Nb6AlSn (Pm-3) by DFT (PBEsol) (remark: doubtful: the cell and its end members may not have kept one structure) => energy of mixing ΔE_mix (reference states: Nb₃Al and Nb₃Sn, both in space group Pm3̄n) 4.891 meV atom⁻¹